DFT-r2SCAN gives K2Cd2SSe2 (space group C2/m) an electron effective mass m* of 0.24 m₀.

DFT-PBEsol predicts that Mg2ZnIn2Se6 (space group P1) has an electron effective mass m* of 0.13 m₀.

GLLB-SC predicts that Mg2SrS3 (space group P-3m1) has an electron effective mass m* of 0.49 m₀.

r2SCAN+D3(BJ) gives Sc3InO6 (space group R-3) an electron effective mass m* of 1.05 m₀.